Computed values

| crystal | symmetry | case | theory | remark | relative energy E_rel vs. the P63mc (form 1) polymorph [meV per atom] |
|---|---|---|---|---|---|
| 4H-zinc selenide | - | initial space group P63mc, form 2 | HSE06 | doubtful: it includes the strain energy of another functional's geometry | 1.18 |
| wurtzite ZnTe | P63mc | started as wurtzite | r2SCAN+D3(BJ) | doubtful: it includes the strain energy of another functional's geometry | 3.47 |